DFT results

Q: What does DFT-r2SCAN give for Ir1 Ni1 O3 in P-1, no. 2?
A: The volume per atom is 10 Å3/atom.

Task: estimate the DFT-PBE result for Cr1 Cs2 O4 in C2/m, no. 12.
Answer: magnetic moment 0.0 Bohr magnetons per atom

Task: estimate the DFT-r2SCAN result for Co7 Fe1 Mn4 Si4 in Amm2, no. 38.
Answer: largest atomic magnetic moment 3.09 Bohr magnetons, saturation magnetic polarisation Js 1.28 T, magnitude of the spin polarisation P at the Fermi energy 100 % and min(E_non-FM) − EFM 66 meV per magnetic atom

Q: What does r2SCAN+rVV10 give for As2 Eu1 In2 in P63/mmc, no. 194?
A: The elastic shear modulus is 32 GPa and the Young's modulus is 80 GPa.

Q: What does DFT-r2SCAN give for Eu1 In1 in Pm-3m, no. 221?
A: The magnetic moment is 0.0 Bohr magnetons per atom.

Q: What does r2SCAN+U give for CoPO4·H2O in P-1, no. 2?
A: The largest atomic magnetic moment is 2.98 Bohr magnetons, the saturation magnetic polarisation Js is 0.00 T and the min(E_non-FM) − EFM is -21 meV per magnetic atom.

Q: What does DFT-r2SCAN give for As1 Ca2 F1 in I-42d, no. 122?
A: The magnetic moment is 0.0 Bohr magnetons per atom.

Q: What does r2SCAN+rVV10 give for CsMnSe2 in I-4m2?
A: The computed band gap Eg is 0.0 eV.

Task: estimate the DFT-r2SCAN result for Au1 Rb1 S1 in Cmcm, no. 63.
Answer: magnetic moment 0.0 Bohr magnetons per atom

Q: What does DFT-PBE give for MnCo2 in Fd-3m?
A: The heat of formation is 0.1 eV/atom.

Q: What does DFT-r2SCAN give for Be1 Mg1 S2 in I-42d, no. 122?
A: The density is 2.23 g/cc, the energy above the convex hull of competing phases is 63 meV per atom and the atomization energy per atom is 4.24 eV/atom.

Task: estimate the r2SCAN linear response, Monte Carlo result for P1 S3 V1 in R-3, no. 148.
Answer: T_N (linear response) 360 K

Q: What does r2SCAN+rVV10 give for F1 H1 O1 Sr1 in P4/nmm, no. 129?
A: The magnetic moment is 0.0 Bohr magnetons per atom.

Q: What does DFT-r2SCAN give for Ba1 K1 S6 Ta2 in P-3, no. 147?
A: The density is 4.96 g/cc, the atomization energy per atom is 5.21 eV/atom and the total density of states (TDOS) at EF is 0.021 per eV per atom.

Task: estimate the r2SCAN+rVV10 result for Bi1 Br2 O2 Y1 in P4/nmm, no. 129.
Answer: volume per atom 21 Å3/atom

Task: estimate the DFT-r2SCAN result for ThCo3Cu2 in P6/mmm.
Answer: density 10.22 g/cc, energy above the convex hull of competing phases 1 meV per atom, atomization energy per atom 4.75 eV/atom and total density of states (TDOS) at EF 0.44 per eV per atom

Q: What does spin-polarised G₀W₀@r2SCAN give for MnCr2O4 in Fd-3m?
A: The G0W0 quasiparticle energy of the lowest unoccupied d level measured from EC (r2SCAN start) is 0.00 eV.

Task: estimate the DFT-r2SCAN result for Ba1 Cl6 Cs2 Eu1 in Fm-3m, no. 225.
Answer: density 3.26 g/cc, energy above the convex hull of competing phases 50 meV per atom and atomization energy per atom 3.91 eV/atom

Q: What does DFT-r2SCAN give for Pb6 Se2 Sn1 Ta1 in P-3m1, no. 164?
A: The density is 10.03 g/cc, the energy above the convex hull of competing phases is 31 meV per atom, the atomization energy per atom is 3.59 eV/atom and the total density of states (TDOS) at EF is 0.46 per eV per atom.

Task: estimate the DFT-r2SCAN result for As3 Ir4 K1 in P4/mmm, no. 123.
Answer: magnetic moment 0.0 Bohr magnetons per atom

Q: What does r2SCAN+rVV10 give for Hg3AsS4Cl in P63mc?
A: The heat of formation is -0.3 eV/atom.

Task: estimate the DFT-r2SCAN result for Cs1 F3 Rb3 in Pm-3m, no. 221.
Answer: bulk modulus B 19 GPa

Q: What does r2SCAN+rVV10 give for Ba3 Cu2 Li1 P3 in P-62m, no. 189?
A: The heat of formation is -0.9 eV/atom.

Q: What does r2SCAN+U give for Li4CoTeO6 in C2?
A: The volume per atom is 9 Å3/atom.